AgNi4La2Sb3 in P-4m2 was studied in r2SCAN, where its 450 nm reflectance equals 41 %, its 550 nm reflectance equals 46 %, its 633 nm reflectance equals 47 % and its 650 nm reflectance equals 48 %.

Cr2RhPt in I-4m2 was studied in r2SCAN, where its 450 nm reflectance equals 58 %, its 550 nm reflectance equals 64 %, its 633 nm reflectance equals 65 % and its 650 nm reflectance equals 65 %.

CeRh3B2 in P6/mmm was studied in r2SCAN, where its 450 nm reflectance equals 48 %, its 550 nm reflectance equals 50 %, its 633 nm reflectance equals 56 % and its 650 nm reflectance equals 56 %.

TlAg6O11N in Fmm2 was studied in r2SCAN, where its 450 nm reflectance equals 28 %, its 550 nm reflectance equals 39 %, its 633 nm reflectance equals 28 % and its 650 nm reflectance equals 27 %.

AlMgYCa in P4mm was studied in r2SCAN, where its 450 nm reflectance equals 53 %, its 550 nm reflectance equals 54 %, its 633 nm reflectance equals 57 % and its 650 nm reflectance equals 57 %.

PbZr2Y in Cmcm was studied in r2SCAN, where its 450 nm reflectance equals 46 %, its 550 nm reflectance equals 53 %, its 633 nm reflectance equals 50 % and its 650 nm reflectance equals 50 %.

Rh3ZrSc2 in Cmmm was studied in r2SCAN, where its 450 nm reflectance equals 32 %, its 550 nm reflectance equals 40 %, its 633 nm reflectance equals 51 % and its 650 nm reflectance equals 52 %.

ZnY3C in Pm-3m was studied in r2SCAN, where its 450 nm reflectance equals 54 %, its 550 nm reflectance equals 44 %, its 633 nm reflectance equals 39 % and its 650 nm reflectance equals 38 %.

Within r2SCAN, MoWSc2C3 in Cm is found to have a 450 nm reflectance of 38 %, a 550 nm reflectance of 46 %, a 633 nm reflectance of 48 % and a 650 nm reflectance of 49 %.

Within r2SCAN, NbZrHf2N in P4/mmm is found to have a 450 nm reflectance of 48 %, a 550 nm reflectance of 54 %, a 633 nm reflectance of 56 % and a 650 nm reflectance of 57 %.

Ag2RhY in P4/mmm was studied in r2SCAN, where its 450 nm reflectance equals 54 %, its 550 nm reflectance equals 57 %, its 633 nm reflectance equals 61 % and its 650 nm reflectance equals 62 %.

Within r2SCAN, Y2IrZn in P21/m is found to have a 450 nm reflectance of 47 %, a 550 nm reflectance of 47 %, a 633 nm reflectance of 53 % and a 650 nm reflectance of 54 %.

Within r2SCAN, TiZr6Sb2 in P-62m is found to have a 450 nm reflectance of 47 %, a 550 nm reflectance of 53 %, a 633 nm reflectance of 62 % and a 650 nm reflectance of 62 %.

Zn6RhNi in Fmmm was studied in r2SCAN, where its 450 nm reflectance equals 52 %, its 550 nm reflectance equals 59 %, its 633 nm reflectance equals 66 % and its 650 nm reflectance equals 67 %.

Within r2SCAN, Ga2CuZr2 in P4/mbm is found to have a 450 nm reflectance of 49 %, a 550 nm reflectance of 50 %, a 633 nm reflectance of 54 % and a 650 nm reflectance of 54 %.

CaCu3Sn2 in C2/m was studied in r2SCAN, where its 450 nm reflectance equals 49 %, its 550 nm reflectance equals 44 %, its 633 nm reflectance equals 51 % and its 650 nm reflectance equals 53 %.